First-principles data

dizirconium carbide [#166] was studied in r2SCAN, where its CIELAB lightness equals 71, its redness (a*) equals 1, its CIE 1976 b* coordinate equals 10 and its chroma C* equals 10.

AgZn₄Al₅ [#12] was studied in r2SCAN, where its CIELAB lightness equals 90, its redness (a*) equals 3, its CIE 1976 b* coordinate equals -4 and its chroma C* equals 5.